PBE run on B1 HfN finished: mean density of states in a window of roughly ±0.2 eV centred on E_F = 0.298 states/eV per atom, average v_F = 11.17 10⁵ m/s
AM05 run on C1 N1 Nb1 V1 [P3m1] finished: mean density of states in a window of roughly ±0.2 eV centred on E_F = 0.506 states/eV per atom, average v_F = 3.706 10⁵ m/s